Measurements on SiC (3C, F-43m) at ambient pressure find a smallest direct gap of 6.0 eV (298 K). Calculations on 3C-SiC (F-43m) (at 15 GPa) with PBE0@PBE yield a computed smallest valence-to-conduction band gap at the same k-point of 6.503 eV.
Calculations on trigonal gallium aluminum phosphide GaAlP2 (No. 156) with GGA-PBEsol (remark: without LO-TO splitting) yield a top zone-centre optical mode of 436 cm^-1.
Calculations on trigonal CNRuTi (No. 156) (with the lattice vectors of TiNbCN) with WC yield a near-Fermi-level density of states (DOS, window half-width ≈ 0.2 eV) of 0.480 states/eV per atom and a ⟨vF⟩ of 3.255 10⁵ m/s.
With GGA-PBEsol, we obtain for rhombohedral zirconium vanadium carbide ZrVC (No. 160) (with the lattice vectors of ZrTiC) a bulk resistivity × MFP, basal plane of 11.40 10⁻¹⁶ Ω m² and a product of resistivity and electron mean free path along the c direction of 9.481 10⁻¹⁶ Ω m².
Experimentally, AlAs (zincblende, F-43m) at ambient pressure has a smallest direct gap of 3.03 eV (300 K, excitonic gap, high impurity content, photoluminescence). Calculations on aluminium arsenide (AlAs) (external pressure of 3 GPa) with HSE06@PBE yield a computed smallest valence-to-conduction band gap at the same k-point of 3.112 eV.
Calculations on cubic W-Nb compound W7Nb (No. 200) with GGA-PBEsol (remark: doubtful) yield a near-Fermi-level density of states (DOS, window half-width ≈ 0.2 eV) of 0.510 states/eV per atom.
With PET-OMat-S (machine-learned potential), we obtain for trigonal vanadium tantalum carbide VTa2C3 (No. 164) an elastic tensor component C44 of 216.3 GPa, a Poisson's ratio (Voigt–Reuss–Hill average) of 0.239, a longitudinal acoustic velocity (polycrystalline average) of 6.819 km s⁻¹, a vt (polycrystal) of 3.994 km s⁻¹ and a Debye temperature (elastic) of 601.5 K.
With GGA-PBEsol, we obtain for tetragonal zirconium titanium tungsten nitride ZrTiW2N4 (No. 119) (remark: without LO-TO splitting) a top zone-centre optical mode of 632 cm^-1.
Calculations on cubic K-Ba compound K3Ba (No. 225) with DFT-LDA yield an atomic volume of 60.5 Å³ per atom.
Calculations on tetragonal hafnium aluminum niobium nitride Hf2AlNbN4 (No. 119) with GGA-PBEsol yield an elastic tensor component C33 of 621.0 GPa, an elastic tensor component C44 of 132.3 GPa, a Poisson's ratio (Voigt–Reuss–Hill average) of 0.247, a longitudinal acoustic velocity (polycrystalline average) of 6.994 km s⁻¹, a vt (polycrystal) of 4.054 km s⁻¹ and a Debye temperature (elastic) of 609.7 K.
Calculations on tetragonal gallium aluminum antimonide GaAl3Sb4 (No. 115) with PBE+D3(BJ) yield a computed band gap of 0.84 eV.
With GGA-PBEsol, we obtain for tetragonal zirconium tungsten titanium germanide ZrWTi2Ge4 (No. 119) a computed band gap of 0.00 eV.